Simulation summary

Within r²SCAN+rVV10, a gain peak (mostly the O-H stretch of OH bonded to Si) in the infrared difference spectrum (after less before, reacting groups only, field normal to the surface, 20 cm-1 line width) of the step O-HfI3* + H2S → O-HfI2(SH)* + HI (earlier: HfI4 binds at O-H and loses I as HI) on α-cristobalite SiO₂(101) with a single-silanol density of 4.9 nm⁻² (cell covering 1.6 square nanometres) (remark: not checked against measurements; the product may have lower forms) is found to have a gain in integrated IR intensity per cell, taken as that of one line of matching height of 3.4 km/mol.